First-principles data

Q: What does PET-OMAD-S (machine-learned potential) give for C2N4Nb5Ta (space group C2/m)?
A: The VRH shear modulus G is 139.9 GPa, the Hill Young's modulus EH is 362.3 GPa, the isotropic Poisson ratio (VRH) is 0.295, the longitudinal wave speed cL in a polycrystal is 7.163 km/s, the transverse wave speed cT in a polycrystalline solid is 3.865 km/s and the Debye temperature (elastic) is 582.5 K.